First-principles data

| compound | symmetry | functional | remark | result |
|---|---|---|---|---|
| La5Ti3O12 | P21/c | r2SCAN+U | the magnetic order is undecided | site magnetic moment (max.) 0.67 μ_B; volume magnetization μ_0M 0.04 T; energetic preference for ferromagnetism over the lowest-lying alternative ordering -9 meV per magnetic atom |
| ZrSb | Fm-3m | r2SCAN+rVV10 | - | E_form -0.70 eV/atom |
| CmCo2 | I4_1/amd | r2SCAN meta-GGA | - | site magnetic moment (max.) 7.03 μ_B; volume magnetization μ_0M 1.21 T; magnitude of the spin polarisation P at the Fermi energy 64 %; energetic preference for ferromagnetism over the lowest-lying alternative ordering 24 meV per magnetic atom |
| Fe4CoAl4Si | Pm | r2SCAN meta-GGA | - | net spin moment 0.07 Bohr magnetons per atom |